Calculated properties

cubic tantalum nitride by SCAN (remark: doubtful: it includes the strain energy of another functional's geometry) => formation energy -0.89 eV per atom; vs lab value: TaN (B35 type, P6/mmm): formation enthalpy -59 kcal/mol (298 K)
Ca2HfZrO6 [Fm-3m, no. 225] by SCAN (remark: doubtful: it includes the strain energy of another functional's geometry) => formation energy -3.55 eV per atom
Li3TlTe3 [Pm-3m, no. 221] by DFT-r2SCAN (remark: doubtful: it includes the strain energy of another functional's geometry) => formation energy -0.61 eV per atom
FeAuNi2 [R-3m, no. 166] by r2SCAN+rVV10 (remark: doubtful: it includes the strain energy of another functional's geometry) => formation energy 0.12 eV per atom
YScIn2O6 [P-3m1, no. 164] by DFT-PBEsol => formation energy -2.60 eV per atom
cesium tetrafluoroaluminate [I-4m2, no. 119] by SevenNet-l3i5 (machine-learned potential) => formation energy -3.33 eV per atom
La2FeAlO6 [P4/mmm, no. 123] by WC (remark: doubtful: it includes the strain energy of another functional's geometry) => formation energy -2.92 eV per atom
SbB7P8 [Imm2, no. 44] by DFT (LDA) (remark: doubtful: it includes the strain energy of another functional's geometry) => formation energy 0.46 eV per atom
Hf2V3N5 [R-3m, no. 166] by DFT-PBEsol => formation energy -1.43 eV per atom
rock-salt vanadium carbide [Fm-3m, no. 225] by PET-OMat-S (machine-learned potential) => formation energy -0.48 eV per atom; vs lab value: formation enthalpy -101.9 kJ/mol (NaCl type)
ordered Mg0.5Zn0.5O [P3m1, no. 156], ordered P3m1 structure with 17% unlike-atom pairs by DFT-PBE => formation energy -2.05 eV per atom
Cd2PI [R3m, no. 160] by PBE+D3(BJ) => formation energy -0.27 eV per atom